Simulation summary

Crystal  System  Functional  Remark  Result
hydroxylated monoclinic HfO2(-111), with 2.3 terminal OH and 2.3 bridging OH per nm²  reaction O-H* + WCl5 → O-WCl4* + HCl (first ligand exchange), 1.31 nm² cell  rev-vdW-DF2//r²SCAN+rVV10  not checked against measurements  reaction energy from separated reactants to separated products -1.95 eV; energy of the adsorbed products relative to the separated reactants, before desorption -2.55 eV; E_des of the gaseous product 0.60 eV
reaction HF* → F* + H* on Si-terminated ZrSi2(021) (axes c < a < b)  -  rev-vdW-DF2  not checked against measurements  ΔE_rxn (species adsorbed separately) -1.60 eV
otherwise adsorbate-free GaAs(110) surface  reaction SH* → S* + H* (decomposition of an adsorbed fragment; the group's H moves to a surface As atom that is bonded to its site) at two bonded surface atoms (Ga-SH and As-H), surface cell area 1.35 nm²  rev-vdW-DF2//r²SCAN+rVV10  not checked against measurements  energy of reaction 1.15 eV; reaction energy for forming the product at the most favorable site found 0.64 eV
SiOC(CH3)(CHC(CH3)(O))_ad → acac_ad + Si_ad on platinum (111)  acac: acetylacetonate  RPBE//rev-vdW-DF2  not checked against measurements  ΔE_rxn (species adsorbed separately) 0.66 eV
H2O(a) → OH(a) + H(a) on the Rh(111) surface with a preadsorbed fluorine density of 11.9 atoms/nm²  1.01 nm² surface supercell  RPBE//rev-vdW-DF2  not checked against measurements  ΔE_rxn (species adsorbed separately) 2.12 eV
β-Si3N4(0001) surface with 6.0 NH2/nm² and 6.0 NH/nm²  reaction N-H* + N-Ti(OiPr)3* → (N)2Ti(OiPr)2* + iPrOH (later ligand exchange; following N-H* + Ti(OiPr)4 → N-Ti(OiPr)3* + iPrOH; the grafted Ti is bonded to one NH of the surface), 1.50 nm² surface cell  r²SCAN+rVV10  not checked against measurements; may be largely strain  energy of the separated products relative to the initial state 1.53 eV; energy of reaction to the adsorbed products, without desorption 0.87 eV; desorption energy E_des of the gaseous product 0.66 eV
reaction Hf(CH2)(CH3)Cp2* → Hf(CH3)Cp2* + CH2* on Si-terminated HfSi(210) (axes b < c < a)  -  optB88-vdW//rev-vdW-DF2  this method puts whole depositions too far uphill  ΔE_rxn (species adsorbed separately) -0.02 eV
reaction Co(tmeda)Cl2* + SiI3* → Co(tmeda)Cl* + SiClI3* on Co/Si-terminated CoSi2(110)  tmeda: tetramethylethylenediamine  r²SCAN+rVV10//rev-vdW-DF2  this method puts whole depositions too far uphill  ΔE_rxn (species adsorbed separately) 0.55 eV
CF3C(O)CHC(CF)O(ads) → CF2C(O)CHC(CF)O(ads) + F(ads) on Al/Cu-terminated η2-CuAl(001) in the b < c < a axis setting  -  RPBE//rev-vdW-DF2  not checked against measurements  ΔE_rxn (species adsorbed separately) -1.03 eV
α-cristobalite SiO2(101) at a hydroxyl coverage of 4.9 nm⁻² (one OH per silanol Si)  reaction O-Si(OEt)3* + NH2 → O-Si(OEt)2(OCHMe)* + NH3 (hydrogen abstraction by a radical; following O-H* + Si(OEt)4 → O-Si(OEt)3* + EtOH; the grafted Si is bonded to one O of the surface), 1.63 nm² surface cell  RPBE//r²SCAN+rVV10  not checked against measurements  reaction energy from separated reactants to separated products -0.73 eV; reaction energy ΔEr before product desorption, referenced to the separated reactants -0.76 eV; desorption energy E_des of the gaseous product 0.03 eV
reaction Ta((CH3)3CN)(N(CH3)2)N* → Ta((CH3)3CN)N* + N(CH3)2* on N-terminated ε-TaN(10-11)  -  rev-vdW-DF2  this method puts whole depositions too far uphill  ΔE_rxn (species adsorbed separately) 0.09 eV
dissociation step *HCOOH → *HCO + *OH on F/Mo(321) with 10.8 F atoms per nm² already on the surface  1.11 nm² surface supercell  RPBE//rev-vdW-DF2  not checked against measurements; the layer rearranges into a higher form than its reference, and a lower one may exist  ΔE_rxn (species adsorbed separately) -0.41 eV
HCOOH(a) → CHOH(a) + O(a) on the Ru(0001) surface with a preadsorbed fluorine density of 11.8 atoms/nm²  1.02 nm² surface supercell  rev-vdW-DF2  not checked against measurements  ΔE_rxn (species adsorbed separately) 1.22 eV
*AlHCl2 → *AlCl2 + *H on NiAl(100) (Al-terminated)  -  r²SCAN+rVV10//rev-vdW-DF2  this method puts whole depositions too far uphill  ΔE_rxn (species adsorbed separately) 0.03 eV
amorphous phase of MgAl2O4  reaction Al-O + HF → Al-F + H-O of one molecule with one Al-O bond, at one 1.76 Å bond of the attacked AlO4 unit, selected for low transition-state energy, the leaving O bound to 2 Al and 1 Mg at 109° and 151° from the bond  PBE0-D3(BJ) on r²SCAN+rVV10 geometries  the same calculation in r2SCAN+rVV10 missed its lab check on reaction energies; a learned potential made the glass; other bonds change too; the search is unsure in glasses with a metal; the attacked bond doesn't fully break  reaction energy ΔE referenced to the isolated molecule and the bare glass, negative if favorable -0.69 eV
the reaction Ru(acac)2(CO)2* → Ru(CH3C(O)CHC(CH2)O)(acac)(CO)2* + H* on Al/Ru-terminated RuAl(110)  acac: acetylacetonate  rev-vdW-DF2  this method puts whole depositions too far uphill  ΔE_rxn (species adsorbed separately) -1.20 eV
step cyclo[CH(SiI3)CHCHCHCH]* → (C5H5)* + SiI3* on Si/Ti-terminated C54-TiSi2(131) (axes a < b < c)  -  optB88-vdW//rev-vdW-DF2  not checked against measurements  ΔE_rxn (species adsorbed separately) -2.44 eV
reaction IrO(EtCp)* → Ir(EtCp)* + O* on Ir(100)  -  optB88-vdW//rev-vdW-DF2  this method puts whole depositions too far uphill; an adsorbate's ring lies on the surface, and has nearly left its metal  ΔE_rxn (species adsorbed separately) -0.49 eV
surface reaction Mo(NH)I3(ads) → Mo(HI)NI2(ads) on Mo/N-terminated β-Mo2N(001)  -  rev-vdW-DF2  this method puts whole depositions too far uphill; the program warned about an electronic state  ΔE_rxn (species adsorbed separately) 1.96 eV
amorphous phase of HfSiO4  reaction Si-O + NH3 → Si-NH2 + H-O of one molecule with one Si-O bond, average of 3 typical bonds  r²SCAN+rVV10  this method missed its lab check on reaction energies; a learned potential made the glass; the search is unsure in glasses with a metal; at some sites the attacked bond doesn't fully break; at some sites the search may have missed a lower form  reaction energy ΔE referenced to the isolated molecule and the bare glass, negative if favorable 0.14 eV
bond scission of adsorbed Co(CH2CHCH2)(CO)3 that gives Co(CH2CHCH)(CO)3* and H* on cobalt (0001)  -  r²SCAN+rVV10//rev-vdW-DF2  this method puts whole depositions too far uphill; a ligand is bound by another atom than usual; its magnetic state may differ from rev-vdW-DF2's  ΔE_rxn (species adsorbed separately) -0.55 eV
otherwise adsorbate-free InSb(110) surface  reaction C2H5* + H* → C2H6(g) (recombinative desorption) at two top atoms that face each other across a trough (In-C2H5 and Sb-H), surface cell area 1.80 nm²  HSE06-D3(BJ)//r²SCAN+rVV10  not checked against measurements  E_rxn to fully separated products -0.99 eV; ΔE(ads. products), pre-desorption reaction energy -1.32 eV; E_des of the gaseous product 0.33 eV
adsorbed AlH(CH3)2I splitting into adsorbed AlH(CH3)I and CH3 on θ-CuAl2(101) (Al/Cu-terminated)  -  RPBE//rev-vdW-DF2  this method puts whole depositions too far uphill; a bond is so stretched that an adsorbate may be little more than its pieces  ΔE_rxn (species adsorbed separately) 0.02 eV
the reaction CHCHN* → HCN* + CH* on Ni/Si-terminated NiSi(010) (axes b < a < c)  -  RPBE//rev-vdW-DF2  not checked against measurements  ΔE_rxn (species adsorbed separately) 0.15 eV
amorphous phase of Si2N2O  reaction Si-N + HCl → Si-Cl + H-N of one molecule with one Si-N bond, minimum encountered when sampling such bonds  rev-vdW-DF2 on r²SCAN+rVV10 geometries  the same calculation in r2SCAN+rVV10 missed its lab check on reaction energies; a learned potential made the glass  reaction energy ΔE referenced to the isolated molecule and the bare glass, negative if favorable -1.03 eV
(100) surface of Si0.5Ge0.5 in the 2×1 reconstruction with one H at each end of every dimer  etch step (*GeH)(*Si)2SiH + H(g) → (*GeH)(*Si)SiH2 + *Si• (H• breaking the Si-Si back bond), at a site with one Si that starts bonded to H at 1.49, Si at 2.35, Si at 2.36 and Ge at 2.46 Å, whose 2.36 Å bond breaks, 1.22 nm² cell  HSE06-D3(BJ)//r²SCAN+rVV10  not checked against measurements; one random arrangement of the alloy  energy change on forming the product from the separated reactants -0.96 eV
transfer of one hydrogen atom from CHCCHCC* to the surface, leaving CCCHCC*, on CoAl(110) (Al/Co-terminated, 5.5 preadsorbed AlCl/nm²)  0.91 nm² surface supercell  RPBE//rev-vdW-DF2  not checked against measurements; an adsorbed state may be short-lived  ΔE_rxn (species adsorbed separately) -0.35 eV
step H2O* + Br* → HBr* + OH* on Mo5Si3(110) with Si termination  -  RPBE//rev-vdW-DF2  not checked against measurements  ΔE_rxn (species adsorbed separately) 0.85 eV
bond cleavage in adsorbed MoF6 yielding MoF5* + F* on the Mo/Si termination of tetragonal MoSi2(110)  -  RPBE//rev-vdW-DF2  this method puts whole depositions too far uphill  ΔE_rxn (species adsorbed separately) -1.33 eV
amorphous phase of In2O3  reaction In-O + NH3 → In-NH2 + H-O of one molecule with one In-O bond, minimum encountered when sampling such bonds  rev-vdW-DF2 on r²SCAN+rVV10 geometries  the same calculation in r2SCAN+rVV10 missed its lab check on reaction energies; a learned potential made the glass; the search is unsure in glasses with a metal  reaction energy ΔE referenced to the isolated molecule and the bare glass, negative if favorable 0.54 eV
amorphous phase of Zn2SiO4  reaction Zn-O + HF → Zn-F + H-O of one molecule with one Zn-O bond, one typical site with d(Zn–O) = 1.95 Å, CN(attacked Zn) = 4 O, CN(leaving O) = 1 Si + 2 Zn, angles at O = 109° and 135° to this bond  r²SCAN+rVV10  this method missed its lab check on reaction energies; a learned potential made the glass; other bonds change too; the search is unsure in glasses with a metal; the attacked bond doesn't fully break  reaction energy ΔE referenced to the isolated molecule and the bare glass, negative if favorable 0.24 eV
hydroxylated monoclinic ZrO2(-111), with 4.5 bridging OH per nm²  reaction O-H* + O-Zr(NEt2)3* → (O)2Zr(NEt2)2* + HNEt2 (later ligand exchange; following O-H* + Zr(NEt2)4 → O-Zr(NEt2)3* + HNEt2; the grafted Zr is bonded to two O of the surface), 1.33 nm² cell  r²SCAN+rVV10  not checked against measurements  energy of reaction to the separated products at the best site found 0.72 eV; energy of reaction to the adsorbed products, without desorption 0.73 eV